First-principles data

compound & space group & system & method & result \\
\hline
PbPS₃ & P2₁/c & - & PET-OMat-S (machine-learned potential) & volume 24 Å³ per atom \\
Sr₂GaAl₂Ge & Pmm2 & +1.5% biaxial strain parallel to (100), zero out-of-plane strain & PW91 & density of states within about 0.2 eV of the Fermi level 0.336 states/eV per atom \\